Calculated properties

1. Cs2NbBr4I2 (I4/mmm): PBEsol formation energy -1.39 eV/atom
2. HfWNbC3 (P3m1), on the lattice of TiWNbC3: r2SCAN near-Fermi-level density of states (DOS, window half-width ≈ 0.2 eV) 0.317 states/eV per atom
3. Hg2Mg4S3Se3 (P3m1): HSE06 theoretical min. direct gap 1.814 eV, hole effective mass (harmonic mean over directions) 0.443 m_0
4. F6 Hg1 Pt1 (R-3, rhombohedral), -1.6% uniaxial strain parallel to [0001]: DD-RSH-CAM theoretical min. direct gap 6.136 eV
5. Ir3Ni (P4/mmm): MS-B86bl V/N 13.1 Å^3/atom
6. PrLuSe3 (Cmcm): PBEsol highest spin magnetic moment among all atomic sites 1.937 μB
7. Ag1 Cu4 Pt3 (P2/m, monoclinic): PET-OMat-S (machine-learned potential) bulk modulus B$_{0}$ 168 GPa
8. Hf1 O7 Sn1 Zn3 (I4mm, tetragonal): MACE-MPA-0 (machine-learned potential) (remark: without LO-TO splitting) highest optical phonon frequency at Γ 808 cm^-1